| Formula | Symmetry | System | Method | Remark | Result |
|---|---|---|---|---|---|
| an As vacancy near the interface of pseudomorphic In0.5Ga0.5P on GaAs(001) | - | 2.1 Å into the GaAs from interface 1, at a site bonded to 4 Ga | hybrid DFT (HSE06) | one site in one model; one charge is only metastable; this method missed its lab check | transition level above valence band of In0.5Ga0.5P (+2/+1) 0.11 eV; transition level below conduction band of In0.5Ga0.5P (+2/+1) 1.65 eV |
| A-type lanthanum(III) oxide | - | Ge(La)–Ge(La), charge +1, spin 1/2, about C1 symmetry, nucleus: La with 7 O at 2.34 to 2.76 Å, 3.44 Å from the atom with the most spin, mean of 2 alike | hybrid DFT (HSE06) | this charge is never the stable one | net spin on the atom (in its Voronoi cell) 0.002 electrons; net f spin on the atom (in its PAW sphere) 0.001 electrons |
| amorphous phase of InGaZnO4 (3 K/ps quench) | - | O atom (bonded to 2 In and 1 Zn; 3.64 Å from the defect) at an O vacancy with one H 4.4 Å away (charge +1; as H on metal; the missing O was bonded to 2 Ga and 1 Zn; the metals nearest to the vacant site are Ga at 1.8 Å, Ga at 2.0 Å, Zn at 2.7 Å, Zn at 2.9 Å and Zn at 3.2 Å) | DFT (r2SCAN) | such values missed their lab check; a learned potential made the glass | quadrupole coupling C_Q of ¹⁷O 4.69 MHz; field-gradient asymmetry η 0.54 |
| bare rutile TiO2(110) | - | reaction H2S → SH* + H* (dissociative adsorption), 1.15 nm² cell | RPBE//r²SCAN+rVV10 | r2SCAN+rVV10 missed its lab check on barriers; sensitive to the slab's thickness | activation barrier (from the adsorbed state) 0.23 eV; transition-state energy (relative to the separated reactants) 0.11 eV; reverse barrier 0.32 eV |
| Zn2SnO4 | P4122 | interstitial Ar | r²SCAN with HSE06 band edges | the carriers may be the host's own; a lower state may be missing; the guest may have taken a host atom's site; the host's gap may be too narrow; the carriers probably lie mostly on the host's atoms | transition level above valence band (+2/0) 1.58 eV; transition level below conduction band (+2/0) 1.69 eV |
| amorphous In-Ga oxide (In:Ga = 1:2) | - | O atom (bonded to 3 Ga; 3.36 Å from the defect) at interstitial H (charge -1; as a hydroxyl; nearest metals Ga at 2.4 Å, Ga at 2.5 Å, Ga at 2.7 Å, Ga at 2.8 Å and In at 3.2 Å) | HSE06 on r²SCAN geometries | such values missed their lab check; a learned potential made the glass; it may ionize in a larger cell; metals trap two of the electrons, and in HSE06 such forms are almost never as stable as charge +1 | quadrupole coupling C_Q of ¹⁷O 5.03 MHz |
| α-cristobalite SiO2(101) surface with 4.9 single silanol groups per nm² | - | band of the Si-O stretch of OH bonded to Si (mixed with the bend of OH bonded to Si; motion of the slab's own bonds; 6 modes per cell) at the reacting site after the step O-SiMe3* + [AlMe2(OiPr)]2 → O-Al2Me3(OiPr)2* + SiMe4 (earlier: SiMe3(NMe2) binds at O-H and loses NMe2 as HNMe2), slab model with a cell area of 1.6 nm² | DFT-PBEsol | the product may have lower forms | mean length of the stretching bonds 1.638 Å |
| a-InZnO (In:Zn = 1:3) | - | 19 O atoms (those within 4 Å of the defect) at an O vacancy with one H 4.1 Å away (charge -1; as H on metal; the missing O was bonded to 1 In and 3 Zn; the metals nearest to the vacant site are In at 1.4 Å, Zn at 1.8 Å, Zn at 2.1 Å, Zn at 2.7 Å and Zn at 3.3 Å) | DFT (r2SCAN) | not checked against measurements; a learned potential made the glass; it may ionize in a larger cell; metals trap two of the electrons, and in HSE06 such forms are almost never as stable as charge +1; without the cell's charged background, about 0.2 eV higher per unit of positive charge | mean initial-state O 1s binding-energy shift (relative to the same atoms without the defect) -0.15 eV |